{"compound": "alpha-germanium", "system": "N–Al defect pair (N_{Ge}–Al_{Ge}), at the measured lattice, charge 0, atom: Ge with 3 Ge at 2.44 to 2.48 Å and 1 Al at 2.51 Å, 2.5 Å from the defect", "method": "r2SCAN meta-GGA", "Bader charge of Ge (ground state) [e]": -0.45, "change in the Bader charge of Ge (from the perfect crystal) [e]": -0.45}
{"compound": "α-quartz GeO2", "space_group": "P3121", "system": "vacancy of Ge, charge -4, atom: Ge with 5 O at 1.78 to 1.92 Å and 1 Ge at 2.69 Å, 1.9 Å from the defect", "method": "r2SCAN meta-GGA", "Bader charge of Ge (ground state) [e]": 2.49, "change in the Bader charge of Ge (from the perfect crystal) [e]": -0.03}